Sc3NiCu2 in Cmmm, at 8 GPa by r²SCAN -> longest Ni–neighbour distance in the first coordination sphere 2.717 Å, relative change in volume ΔV/V0 -6.596 %